Zn3Ni2Mn4O12 [C2/c] was studied in r2SCAN+U, where its modulus of rigidity equals 70.2 GPa, its elastic modulus equals 187 GPa, its Poisson ratio (ν) equals 0.33, its ρ equals 5.54 g/cm^3, its incompressibility K equals 183 GPa and its elastic anisotropy index Aᵁ equals 0.58.
Within r2SCAN meta-GGA, LaTa2O6 [C2/m] is found to have an orbital-resolved DOS at EF for La 5d (eV⁻¹ per La atom) of 0.006, an orbital-resolved DOS at EF for La 4f (eV⁻¹ per La atom) of 0.003, an orbital-resolved DOS at EF for Ta 5d (eV⁻¹ per Ta atom) of 0.21 and an orbital-resolved DOS at EF for O 2p (eV⁻¹ per O atom) of 0.020.
Within HSE06 hybrid DFT, KRuO3 [R-3, no. 148] is found to have a calculated band gap of 2.20 eV.
Within r2SCAN+rVV10, AgRhCl4 [C2/m, no. 12] is found to have a hole effective mass along [010] of 1.0 m₀, a hole band mass in a direction inclined at 2° to [001] of 1.3 m₀ and a mh at 2° to the (100) plane normal of 12 m₀.